First-principles data

formula, system, theory, remark, "Fermi level, counted upwards from the conduction band minimum, at which the ion takes two electrons and parts into a neutral O vacancy and a distant ion (charge +1) [eV]"
F_O defect in amorphous InGaZnO4 with a low mass density of 4.75 g cm⁻³, "at the oxygen site whose three bonds to indium measured 2.11, 2.14 and 2.26 Å before defect formation", HSE06, a learned potential made the glass; not checked against measurements; one site in one model, 0.25
substitutional Cl at the O site in a-InGaZnO with In:Ga:Zn = 2:1:1, O site originally coordinated by two Ga at 1.83 and 1.84 Å and one Zn at 2.03 Å, r²SCAN, a learned potential made the glass; not checked against measurements; one site in one model, 0.20
amorphous Ga2O3 with one O atom replaced by F, "at an O position whose bonds to Ga were 1.86, 1.94, 2.05 and 2.08 Å long before the defect was created", HSE06 (relaxed in HSE06), a learned potential made the glass; not checked against measurements; one site in one model; a lower form of another sort isn't counted, -0.47
substitutional fluorine impurity (F_O) in an amorphous oxide of In and Zn in the atomic ratio 1:1, "original O-site coordination: 1 Zn + 2 In at 1.95, 2.05 and 2.11 Å, respectively", HSE06, a learned potential made the glass; not checked against measurements; one site in one model; includes a lasting rearrangement of the glass, 0.80
substitutional fluorine impurity (F_O) in an amorphous oxide of Ga and Zn in the atomic ratio 2:1, "at the oxygen site whose three bonds to gallium measured 1.84, 1.86 and 1.89 Å before defect formation", DD-PBE0, a learned potential made the glass; not checked against measurements; one site in one model; a lower form exists, -0.27
substitutional chlorine impurity (Cl_O) in an amorphous oxide of In and Zn in the atomic ratio 5:1, mean across sites, HSE06, "a learned potential made the glass; not checked against measurements; the sites that gave a value needn't be typical; some of the neutral vacancies are shallow in r2SCAN, and may ionise in a larger cell", 1.20
F on O's site in amorphous In-Ga-Zn oxide (In:Ga:Zn = 1:4:1), "at an O site originally bonded to Ga at 1.83 Å, Ga at 1.92 Å, Ga at 2.15 Å", HISS, a learned potential made the glass; not checked against measurements; one site in one model, -0.18
substitutional F at the O site in a-InGaZnO with In:Ga:Zn = 1:1:2, O site originally coordinated by two Ga at 1.86 and 1.88 Å and one Zn at 1.99 Å, r²SCAN, a learned potential made the glass; not checked against measurements; one site in one model, 0.74